Compound  Space group  Theory  Remark  Formation energy per atom [eV atom⁻¹]
Nb2Se  C2/m  MACE-MPA-0 (machine-learned potential)  -  -0.5
V2Ni3  Cmcm  LDA  doubtful: it includes the strain energy of another functional's geometry  -0.2